Calculated properties

Calculations on a substitutional nitrogen impurity (N_O) in an amorphous oxide of Ga and Zn in the atomic ratio 1:2 (charge +1, as N bonded to an O, with O bonded to Ga at 1.93 Å, Zn at 2.03 Å, and N bonded to Ga at 1.87 Å, Zn at 1.99 Å, Zn at 2.05 Å) with r2SCAN meta-GGA (remark: a learned potential made the glass) yield a O-N bond length of 1.526 Å, a highest harmonic wavenumber of the defect's atoms, with the host held of 784 cm-1, a Bader charge of that O of -0.91 e and a Bader charge of that N of -0.91 e.
With r2SCAN meta-GGA, we obtain for N on O's site in amorphous Ga-Zn oxide (Ga:Zn = 1:1) (charge +1, as N bonded to an O, with O bonded to Zn at 1.99 Å, Ga at 2.12 Å, and N bonded to Ga at 1.91 Å, Ga at 1.94 Å, Ga at 1.94 Å) (remark: a learned potential made the glass) a O-N bond length of 1.515 Å, a highest harmonic wavenumber of the defect's atoms, with the host held of 818 cm-1, a Bader charge of that O of -0.89 e and a Bader charge of that N of -0.99 e.